Relaxed structures from a DFT study of Al on Ga's site next to Fe on Ga's site in Ga2O3 (C2/m); on the Ga site with 6 O at a mean 2.00 Å and the Ga site with 6 O at a mean 2.00 Å

They can include metastable forms, forms that only their symmetry keeps from distorting, and reference structures, such as a clean host or a free molecule. Many lattices were held, and may come from another functional. Learned potentials proposed many of the starting structures, and made any amorphous part.

A supercell with the defect (1 Al, 1 Fe, 66 Ga and 102 O atoms, charge +1, net moment 4 μB), relaxed in HSE06:
170
Lattice="-3.3507 -4.5598 -11.2842 -1.3888 -12.1593 5.641 -10.8679 6.0797 -5.6454" pbc="T T T"
Ga -13.527 -1.519 -15.265
Ga -13.54 1.522 -15.27
O -13.073 -4.556 -13.491
O -13.065 -1.519 -13.492
O -13.077 1.52 -13.498
Ga -10.172 -3.044 -12.952
Ga -10.16 -0.015 -12.945
O -9.185 -4.561 -12.658
O -9.167 -1.525 -12.664
Ga -13.405 -6.074 -12.328
Ga -13.403 -3.037 -12.333
Ga -13.408 0.001 -12.34
O -11.506 -3.038 -11.651
O -11.495 0.014 -11.661
O -11.512 -6.081 -11.641
O -5.396 -4.559 -11.648
O -13.57 -7.598 -10.914
O -7.446 -6.086 -10.914
O -13.565 -4.558 -10.921
O -7.441 -3.026 -10.936
O -13.563 -1.518 -10.928
Ga -11.683 -10.637 -10.238
Ga -11.674 -7.603 -10.234
Ga -5.563 -6.088 -10.234
Ga -11.665 -4.569 -10.232
Ga -5.567 -3.054 -10.238
Ga -11.67 -1.524 -10.244
Ga -11.684 1.527 -10.242
O -9.755 -7.619 -9.885
O -3.655 -6.082 -9.908
O -9.749 -4.575 -9.899
O -9.744 -1.509 -9.935
O -9.763 1.545 -9.939
Ga -8.78 -9.139 -9.627
Ga -8.765 -6.098 -9.588
Ga -8.775 -3.042 -9.628
Ga -8.797 0.026 -9.623
O -11.998 -12.151 -9.068
O -11.987 -9.126 -9.056
O -5.919 -7.614 -9.076
O -11.996 -6.093 -9.068
O -5.916 -4.567 -9.075
O -11.997 -3.043 -9.086
O -5.927 -1.517 -9.088
O -12.001 0 -9.092
O -12.025 3.042 -9.086
O -8.324 -12.177 -7.876
O -8.319 -3.052 -7.853
O -8.317 0.005 -7.861
O -8.387 -9.151 -7.771
O -8.349 -6.164 -7.8
Ga -5.424 -10.632 -7.354
Ga -11.532 -9.094 -7.29
Ga -5.462 -7.597 -7.301
Ga -11.535 -6.093 -7.294
Ga -5.44 -4.563 -7.303
Ga -11.552 -3.045 -7.309
Ga -5.445 -1.521 -7.308
Ga -11.557 -0.001 -7.314
Ga -11.569 3.043 -7.31
O -4.465 -12.147 -7.007
O -10.491 -10.639 -7.008
O -4.465 -9.117 -7.009
O -10.511 -7.603 -6.982
O -4.46 -6.087 -7.013
O -10.564 -4.565 -7.011
O -4.457 -3.039 -7.026
O -10.569 -1.52 -7.023
O -10.575 1.524 -7.025
O -10.585 4.565 -7.013
Ga -8.65 -13.718 -6.737
Fe -8.659 -10.64 -6.697
Ga -8.661 -4.575 -6.697
Ga -2.538 -3.04 -6.7
Ga -8.663 -1.525 -6.697
Ga -8.666 1.522 -6.688
Al -8.681 -7.573 -6.594
O -6.862 -10.618 -6.099
O -6.797 -13.652 -6.017
O -12.885 -9.127 -6.022
O -6.834 -7.611 -6.031
O -12.897 -6.089 -6.019
O -6.787 -4.572 -6.007
O -6.782 -1.521 -6.011
O -6.776 1.522 -6.017
O -8.835 -12.059 -5.325
O -8.838 -9.016 -5.26
O -8.839 -6.122 -5.283
O -2.699 -4.562 -5.284
O -8.831 -3.044 -5.28
O -2.7 -1.529 -5.289
O -8.829 0.004 -5.287
O -8.83 3.048 -5.272
Ga -6.944 -12.178 -4.584
Ga -6.968 -9.068 -4.568
Ga -13.078 -7.591 -4.597
Ga -6.946 -6.06 -4.59
Ga -6.949 -3.034 -4.593
Ga -6.941 -0.001 -4.601
Ga -6.941 3.039 -4.598
O -5.05 -15.194 -4.273
O -5.046 -12.151 -4.298
O -5.052 -9.119 -4.304
O -11.176 -7.582 -4.259
O -5.036 -6.081 -4.282
O -11.157 -4.554 -4.271
O -5.035 -3.047 -4.278
O -11.159 -1.515 -4.271
O -5.028 -0.013 -4.287
O -11.161 1.519 -4.271
Ga -4.055 -13.676 -3.989
Ga -4.051 -10.633 -3.995
Ga -10.182 -9.091 -3.966
Ga -4.049 -7.602 -3.998
Ga -10.174 -6.072 -3.972
Ga -4.043 -4.563 -3.987
Ga -10.168 -3.034 -3.981
Ga -4.041 -1.531 -3.987
Ga -10.164 0.002 -3.986
O -7.278 -10.631 -3.473
O -7.277 -7.569 -3.42
O -7.295 -4.553 -3.433
O -7.286 -1.515 -3.436
O -7.277 1.521 -3.441
O -3.592 -13.679 -2.219
O -3.59 -10.641 -2.226
O -9.71 -9.112 -2.2
O -3.59 -7.606 -2.227
O -9.717 -6.073 -2.198
O -3.59 -4.563 -2.21
O -9.724 -3.033 -2.201
O -3.588 -1.531 -2.21
O -3.573 1.495 -2.229
Ga -6.832 -10.638 -1.679
Ga -6.831 -4.557 -1.659
Ga -6.825 -1.519 -1.662
Ga -6.824 -7.592 -1.646
O -5.843 -12.159 -1.403
O -5.842 -9.121 -1.391
O -5.839 -6.073 -1.36
O -11.979 -4.552 -1.37
O -5.843 -3.041 -1.366
Ga -3.923 -12.16 -1.063
Ga -3.924 -9.125 -1.068
Ga -3.923 -6.086 -1.065
Ga -3.927 -0.017 -1.054
Ga -10.062 -7.593 -1.04
Ga -10.063 -4.554 -1.044
Ga -3.933 -3.045 -1.049
O -2.032 -9.124 -0.376
O -8.166 -7.593 -0.353
O -2.036 -6.084 -0.378
O -8.166 -4.558 -0.352
O -2.042 -3.046 -0.365
O -4.087 -10.646 0.342
O -4.088 -7.608 0.338
O -10.224 -6.073 0.373
O -4.093 -4.567 0.37
Ga -2.199 -10.639 1.039
Ga -2.197 -7.605 1.023
Ga -2.198 -4.558 1.028
O -6.415 -9.135 1.359
O -6.412 -6.092 1.391
Ga -5.426 -10.658 1.637
Ga -5.425 -7.62 1.624
O -2.554 -12.151 2.202
O -2.549 -9.114 2.195
O -2.569 -6.08 2.18
Ga -2.094 -12.155 3.976
Ga -2.091 -9.113 3.968

A supercell with the defect (1 Al, 1 Fe, 66 Ga and 102 O atoms, charge +1, net moment 2 μB), relaxed in HSE06:
170
Lattice="-3.3507 -4.5598 -11.2842 -1.3888 -12.1593 5.641 -10.8679 6.0797 -5.6454" pbc="T T T"
Ga -13.537 1.521 -15.271
O -13.071 -4.557 -13.49
O -13.07 -1.522 -13.493
O -13.079 1.517 -13.498
Ga -10.171 -3.034 -12.949
Ga -10.154 0.002 -12.94
O -9.182 -4.552 -12.657
O -9.171 -1.513 -12.658
Ga -13.405 -6.074 -12.328
Ga -13.406 -3.039 -12.333
Ga -13.409 -0.002 -12.341
O -11.498 0.015 -11.661
O -11.51 -6.078 -11.642
O -5.393 -4.553 -11.65
O -11.507 -3.035 -11.65
O -13.569 -7.596 -10.915
O -7.442 -6.081 -10.919
O -13.563 -4.559 -10.92
O -7.439 -3.021 -10.924
O -13.563 -1.519 -10.926
Ga -11.685 -10.63 -10.24
Ga -11.672 -7.601 -10.234
Ga -5.561 -6.087 -10.237
Ga -11.666 -4.568 -10.233
Ga -5.562 -3.052 -10.233
Ga -11.671 -1.526 -10.242
Ga -11.689 1.519 -10.242
O -9.755 -7.614 -9.893
O -3.652 -6.082 -9.913
O -9.751 -4.573 -9.899
O -9.748 -1.517 -9.926
O -9.769 1.523 -9.93
Ga -8.771 -9.129 -9.608
Ga -8.765 -6.095 -9.601
Ga -8.776 -3.046 -9.62
Ga -8.789 0.011 -9.618
O -11.996 -12.14 -9.066
O -11.993 -9.122 -9.055
O -5.915 -7.613 -9.08
O -12.001 -6.09 -9.069
O -5.91 -4.567 -9.076
O -12.002 -3.044 -9.081
O -5.92 -1.517 -9.085
O -12.008 -0.005 -9.089
O -12.019 3.039 -9.088
O -8.311 0.001 -7.854
O -8.365 -12.051 -7.801
O -8.388 -9.146 -7.775
O -8.341 -6.162 -7.814
O -8.316 -3.054 -7.847
Ga -5.436 -13.674 -7.309
Ga -5.442 -10.635 -7.346
Ga -11.527 -9.094 -7.291
Ga -5.459 -7.603 -7.305
Ga -11.537 -6.092 -7.296
Ga -5.44 -4.566 -7.303
Ga -11.553 -3.046 -7.305
Ga -5.444 -1.523 -7.306
Ga -11.557 -0.002 -7.312
Ga -11.566 3.04 -7.311
O -4.466 -12.144 -7.005
O -10.486 -10.63 -6.985
O -4.47 -9.124 -7.006
O -10.51 -7.599 -6.992
O -4.462 -6.092 -7.01
O -10.563 -4.565 -7.009
O -4.457 -3.043 -7.023
O -10.568 -1.522 -7.02
O -10.571 1.522 -7.024
O -10.579 4.561 -7.019
Ga -8.665 -13.68 -6.686
Ga -8.658 -4.581 -6.7
Ga -2.538 -3.042 -6.699
Ga -8.66 -1.527 -6.69
Ga -8.661 1.521 -6.685
Fe -8.674 -10.61 -6.637
Al -8.673 -7.593 -6.649
O -6.873 -10.617 -6.086
O -6.791 -13.643 -6.014
O -12.884 -9.129 -6.023
O -6.837 -7.631 -6.034
O -12.894 -6.091 -6.015
O -6.788 -4.581 -6.007
O -6.778 -1.521 -6.006
O -6.769 1.528 -6.011
O -8.84 -12.085 -5.324
O -8.852 -9.127 -5.342
O -8.837 -6.153 -5.294
O -2.704 -4.564 -5.283
O -8.828 -3.05 -5.277
O -2.699 -1.528 -5.287
O -8.825 0.005 -5.282
O -8.826 3.048 -5.277
Ga -6.941 -12.177 -4.585
Ga -6.935 -9.093 -4.594
Ga -13.071 -7.598 -4.601
Ga -6.952 -6.074 -4.596
Ga -6.948 -3.036 -4.589
Ga -6.935 0.005 -4.596
Ga -6.931 3.051 -4.595
O -5.045 -15.193 -4.274
O -5.041 -12.149 -4.291
O -5.035 -9.122 -4.294
O -11.156 -7.603 -4.274
O -5.041 -6.088 -4.278
O -11.154 -4.562 -4.27
O -5.035 -3.042 -4.276
O -11.158 -1.519 -4.269
O -5.021 0.005 -4.278
O -11.161 1.518 -4.273
Ga -4.05 -13.676 -3.987
Ga -4.037 -10.638 -3.985
Ga -10.182 -9.122 -3.979
Ga -4.04 -7.6 -3.988
Ga -10.168 -6.083 -3.979
Ga -4.05 -4.564 -3.986
Ga -10.167 -3.039 -3.98
Ga -4.042 -1.523 -3.987
Ga -10.165 0 -3.984
Ga -10.175 3.04 -3.985
O -7.28 -10.631 -3.474
O -7.298 -7.602 -3.442
O -7.296 -4.563 -3.436
O -7.28 -1.512 -3.435
O -7.268 1.532 -3.441
O -3.592 -13.68 -2.215
O -3.588 -10.641 -2.214
O -9.702 -9.12 -2.214
O -3.593 -7.605 -2.212
O -9.714 -6.078 -2.204
O -3.594 -4.562 -2.21
O -9.724 -3.033 -2.201
O -3.588 -1.518 -2.211
O -3.575 1.54 -2.209
Ga -6.83 -10.641 -1.68
Ga -6.83 -7.6 -1.662
Ga -6.83 -4.559 -1.661
Ga -6.821 -1.514 -1.66
O -5.842 -12.16 -1.398
O -5.844 -9.123 -1.384
O -5.845 -6.082 -1.375
O -11.974 -4.554 -1.371
O -5.843 -3.04 -1.371
Ga -3.923 -12.162 -1.056
Ga -3.928 -9.125 -1.054
Ga -3.93 -6.081 -1.056
Ga -3.933 -3.039 -1.052
Ga -3.923 0.001 -1.055
Ga -10.057 -7.598 -1.047
Ga -10.059 -4.555 -1.046
O -2.033 -9.122 -0.367
O -8.165 -7.597 -0.358
O -2.036 -6.083 -0.376
O -8.168 -4.556 -0.356
O -2.041 -3.044 -0.369
O -4.086 -10.643 0.352
O -4.092 -7.6 0.361
O -10.223 -6.074 0.369
O -4.095 -4.565 0.369
Ga -2.198 -10.639 1.044
Ga -2.195 -7.603 1.028
Ga -2.199 -4.559 1.028
O -6.398 -9.098 1.398
O -6.42 -6.069 1.38
Ga -5.421 -10.635 1.654
Ga -5.422 -7.571 1.66
O -2.543 -12.157 2.202
O -2.558 -9.111 2.204
O -2.567 -6.081 2.183
Ga -2.088 -12.158 3.977
